First-principles data

AlFe₁₂Ir₂Sn (P2/m) / r2SCAN / volume: 12.9 Å^3/atom
MgAg2Cu, (110) film, about 11 Å thick, with Cd for the outermost Ag / r2SCAN / density of states N(E) averaged over approximately EF ± 0.2 eV: 0.357 states/eV per atom
N₂PSnZr₄(11-20) slab (P-6m2), slab thickness = 6.7 Å / HSE12s (remark: doubtful: it includes the strain energy of another functional's geometry) / E_surf: 1.81 J/m2
AgCu₂GaSc₄(10-10) slab (R-3m), slab thickness = 5.4 Å / r2SCAN / E_surf: 1.47 J/m2